Calculations on a 2D sheet of Sn3NbS8 (C2/m, monoclinic) (2L) with optB88-vdW yield a computed bandgap of 0.0 eV.
With r²SCAN+D3(BJ), we obtain for Nb_Ge in zinc metagermanate ilmenite (12.5% Nb-doped) a net spin magnetization integrated over the cell of 0.926 μ_B and a maximum local spin moment of 0.489 μ_B.
With DFT-HSE06, we obtain for RhMoZrHf (F-43m, cubic) a DOS within ~0.4 eV of EF of 0.540 states/eV per atom.
With HSE12, we obtain for iron metagermanate clinopyroxene(001) (5.0 Å thick film) a computed bandgap of 3.1 eV.
Calculations on Se_B in hexagonal titanium diboride (1 out of 16) with DFT-r2SCAN yield a DOS within ~0.4 eV of EF of 0.281 states/eV per atom.
With DFT-HSE06, we obtain for neutral Br_N in Li5NBr2 (Immm, orthorhombic) (40 atoms/cell) a computed widest band gap in the vicinity of the Fermi level of 2.969 eV and a computed E_LUMO − E_HOMO of 0.000 eV.
Calculations on NiCoFe2(11-20) (R3m, rhombohedral) (3.7 Å thick film) with DFT-HSE06 yield a work function φ of 3.9 eV.
Calculations on a 2D sheet of manganese disulfide (MnS2) (P63mc, hexagonal) (2L) with MS1 yield an EA of 5.6 eV.
With DFT-HSE06, we obtain for a sheet of Sb4SSeTe4 (remark: doubtful) an ionization potential of 5.2 eV.
With DFT-PBEsol, we obtain for Ni_Mn in Fe4MnB2P (Fmmm, orthorhombic) (1 out of 4) a unit cell dimension a of 7.613 Å, a cell length b of 7.617 Å, a cell length c of 10.15 Å, a mean dopant-site bond length (CN = 4) of 2.122 Å and a change in cell volume per atom of -0.450 %.
With DFT-PBEsol, we obtain for Al3Ga3B2P8 (R3m, rhombohedral) a VRH shear modulus G of 55.08 GPa, a Young's modulus E in the Hill approximation of 138.6 GPa, a C11 of 167.7 GPa and a C12 of 55.83 GPa.
Calculations on Hg3Te2Se (Pm) with DFT-HSE06 yield a computed bandgap of 0.0 eV.